DFT results

At the r2SCAN+U level, FeBiBa2O5 (space group Cmc2_1, #36) shows a theoretical Eg^dir of 2.60 eV and a theoretical band gap with SOC of 2.46 eV.
At the DFT-HSE06 level, C6H5AgN2O2S (space group P2_1/c, #14) shows a theoretical Eg^dir of 3.59 eV and a theoretical band gap with SOC of 3.52 eV.
At the DFT-HSE06 level, SmPr2Rb3Se6 (space group C2/m, #12) (remark: 4f levels left out) shows a theoretical Eg^dir of 3.05 eV.
According to DFT-HSE06, ThCs2I5Cl (space group I4mm, #107) has a theoretical Eg^dir of 3.79 eV, a theoretical band gap with SOC of 3.53 eV and a theoretical min. direct gap (incl. SOC) of 3.53 eV.